Computed values

Task: estimate the VASP (PBE) result for ⅔ H + ⅓ I on Si(111) at +2% strain.
Answer: ΔE_graft -0.246 eV per site, ionisation potential 4.94 eV and electron affinity energy 4.49 eV